First-principles data

With r²SCAN, from the Fermi surface, we obtain for cubic Laves phase HfNi2 a mean plasma frequency of 3.12 eV.
Calculations on tetragonal Mg3ZnTe4 (No. 121) (temperature: 600, bands: hse06, carriers: electrons, doping: 19) with phonons at Γ and the response to a field (r²SCAN+rVV10) yield a static permittivity, as AMSET was given it of 7.9 and a polar phonon's effective energy of 32 meV.
With a fit to the RPA's screening (on r²SCAN's bands), we obtain for orthorhombic Hf(CN2)2 (No. 60) an inverse range of the screening of 1.19 Å⁻¹.
Calculations on cubic V2WCr (No. 216) with r2SCAN yield a formation energy of 0.01 eV/atom.
With HSE06, we obtain for In5SnSb3Te (P1) (remark: without spin-orbit coupling) a computed band gap of 0.23 eV.
Calculations on trigonal CsBiMnCl6 (No. 149) with r²SCAN+rVV10 (remark: the magnetic order is undecided) yield a largest atomic moment of 4.45 μB, a magnetisation of 0.19 T and a lead of parallel spins over the best other order of -1 meV per magnetic atom.
With HSE06, we obtain for orthorhombic Ba2Si5N8 (No. 31) a computed least direct gap of 4.13 eV and a computed band gap with spin-orbit coupling of 4.13 eV. Experiment gives it an optical gap of 3.98 eV (approximate) and an optical gap of 4.0 eV (approximate, reflection spectra).
Calculations on trigonal SrMg2N2 (No. 164) (carriers: electrons) with HSE06 without spin-orbit coupling, at 300 K yield a density-of-states mass of the electrons in HSE06 without spin-orbit coupling of 0.24 mₑ.
Calculations on trigonal HgP2 (No. 164) with HSE06, on the structure from r²SCAN+D4, of the electrons alone, at long wavelengths yield a birefringence in HSE06 of 1.315 and a refractive index in HSE06 of 4.356.
Calculations on tetragonal ZrOTe (No. 129) with r²SCAN+rVV10 yield a lattice thermal conductivity in its best direction at 300 K by the Boltzmann equation in r2SCAN of 13.61 W/(m K).
With r2SCAN, we obtain for the (131) surface of Fe2Ir (Cmcm) a surface energy of 2.48 J/m2.
Calculations on the (110) surface of Cu2BeGeS4 (I-42m) with r2SCAN (remark: may be polar) yield a surface energy of 0.58 J/m2.
Calculations on orthorhombic YMoC2 (No. 62) with r²SCAN, for the best-conducting or the mean polarisation (remark: above a zero of ε1 at 1.06 eV that is too damped to count) yield an energy of the lowest plasmon for the best-conducting or the mean polarisation of 14.82 eV.
With r2SCAN, we obtain for the (110) face of tetragonal SnV2O6 (No. 136) a surface energy of 0.67 J/m2.
Calculations on monoclinic Ca3Se2S (No. 9) (temperature: 300) with HSE06 yield a lattice thermal conductivity in its best direction at 300 K by the Boltzmann equation in HSE06 of 4.13 W/(m K), a mean lattice thermal conductivity with one isotope of each element at 300 K by the Boltzmann equation in HSE06 of 3.96 W/(m K), a share of the heat-carrying phonons' scattering that is by four-phonon collisions at 300 K by the Boltzmann equation in HSE06 of 8.7 %, a free path beyond which half of the heat is carried at 300 K by the Boltzmann equation in HSE06 of 26.0 nm, a lattice thermal conductivity along a at 300 K by the Boltzmann equation in HSE06 of 4.00 W/(m K) and a lattice thermal conductivity along b at 300 K by the Boltzmann equation in HSE06 of 3.58 W/(m K).
With Boltzmann equation in r²SCAN, with La's mass set to 45, we obtain for tetragonal La2Sc2Ga2O (No. 139) (temperature: 300, mass of: La, mass: 45.0) (remark: without scattering by electrons; metallic, and in good metals electrons carry most of the heat; the lattice part leaves out scattering by electrons, so may be too high) a mean lattice thermal conductivity at 300 K by the Boltzmann equation in r2SCAN, with one element's mass changed of 9.57 W/(m K), a lattice thermal conductivity in its best direction at 300 K by the Boltzmann equation in r2SCAN, with one element's mass changed of 12.60 W/(m K), a lattice thermal conductivity in its worst direction at 300 K by the Boltzmann equation in r2SCAN, with one element's mass changed of 3.52 W/(m K), a ratio of the best direction's lattice thermal conductivity to the worst's at 300 K by the Boltzmann equation in r2SCAN, with one element's mass changed of 3.58, a mean lattice thermal conductivity with one isotope of each element at 300 K by the Boltzmann equation in r2SCAN, with one element's mass changed of 9.73 W/(m K) and a lattice thermal conductivity along a at 300 K by the Boltzmann equation in r2SCAN, with one element's mass changed of 12.60 W/(m K).